Q: What does HSE give for the yttrium scandium selenide Y$_{4}$ScSe$_{7}$ [Cm, No. 8]?
A: The density of states within about 0.4 eV of the Fermi energy is 0.145 states/eV per atom.

Q: What does DFT-LDA give for the (10$\bar{1}$0) surface of Yb-Zn-Pb compound YbZnPb [P6$_{3}$mc, No. 186] (8.1-Å-thick slab)?
A: The work function is 4.3 eV.

Q: What does DFT-LDA give for the neutral Ni vacancy (next to 3 In, 5 Ni and 3 Sn) in nickel indium tin antimonide Ni$_{6}$In$_{2}$SnSb [P$\bar{6}$m2, No. 187] (30-atom supercell)?
A: The density of states within about 0.4 eV of the Fermi energy is 0.653 states/eV per atom.

Q: What does DFT-LDA give for a neutral Co interstitial in La2CoCuC [P4/mmm] (30-atom cell, from the pure elements) (remark: doubtful: it includes the strain energy of another functional's geometry)?
A: The formation energy E$_{f}$ is 0.9 eV.

Q: What does EAM (force field) give for Ta2MoCo9 [P-3m1]?
A: The lowest zone-centre optic mode frequency (negative when imaginary) is 78.94 1/cm.

Q: What does MVS give for body-centered tetragonal elemental gallium?
A: The density of states within about 0.2 eV of the Fermi energy is 0.352 states/eV per atom and the mean carrier speed at the Fermi energy is 18.04 10⁵ m/s.

Task: estimate the GGA-PBEsol result for the (0001) surface of palladium selenide Pd$_{3}$Se$_{2}$ [R32, No. 155] (13.0-Å-thick slab).
Answer: avg. NN distance r$_{NN}$ 2.492 Å, film thickness measured between the outermost atomic centers 11.50 Å and shortest interatomic distance 2.432 Å

Q: What does HSE give for the (110) surface of Rh-Ni-In compound Rh$_{4}$NiIn$_{5}$ [P4/mmm, No. 123] (6.6-Å-thick slab) (remark: doubtful: it includes the strain energy of another functional's geometry)?
A: The E$_{surf}$ is 1.3 J m-2.

Q: What does PET-MAD-S 1.6 (machine-learned potential) give for Li4Sr4Bi3Sb [I4mm]?
A: The polycrystalline shear modulus in the Voigt-Reuss-Hill approximation is 25.84 GPa, the polycrystalline Young's modulus (Hill) is 60.12 GPa, the frequency of the highest optical mode at Γ in the computed cell is 337.6 1/cm, the E$_{mix}$ (ref. LiSrBi and LiSrSb, both P4/nmm) is 0.865 meV per atom, the Hill-averaged Poisson ratio is 0.163 and the aggregate compressional wave velocity V$_{P}$ is 3.450 km s⁻¹.

Task: estimate the rev-vdW-DF2 result for the Co-Pt-Ni compound Co$_{5}$Pt$_{3}$Ni$_{6}$ [P3m1, No. 156].
Answer: density of states within about 0.4 eV of the Fermi energy 1.278 states/eV per atom, spin polarization near the Fermi level -63.18 % and largest local spin magnetic moment μ$_{spin}$ 1.775 μB

Task: estimate the GGA-PBEsol result for the (100) surface of cadmium zinc sulfide CdZnS$_{2}$ [Pmn2$_{1}$, No. 31] (7.9-Å-thick slab).
Answer: E$_{vac}$ − E$_{CBM}$ 4.0 eV

Task: estimate the r²SCAN result for neutral Ga on the Mn site in copper manganese gallium selenide Cu$_{2}$MnGaSe$_{4}$ [I$\bar{4}$2m, No. 121] (pure-element reservoirs, 32-atom supercell).
Answer: formation energy E$_{f}$ 0.1 eV